First-principles data

| compound | space group | system | theory | remark | solute–vacancy binding energy (positive = attractive) [eV] |
|---|---|---|---|---|---|
| AlNi | Pm-3m, No. 221 | vacancy-mediated migration of W, replacing nickel, with a nickel-site vacancy as its partner | optB86b-vdW on r2SCAN geometries | not checked against measurements | 0.11 |
| RuAl | Pm-3m | Pd migration by the vacancy mechanism, on Ru's site, paired with a vacancy of Ru | PBEsol on r2SCAN geometries | not checked against measurements | 0.13 |
| NTi | Fm-3m, No. 225 | vacancy-mediated migration of Fe, replacing nitrogen, with a nitrogen-site vacancy as its partner | RPBE on r2SCAN geometries | not checked against measurements | 0.02 |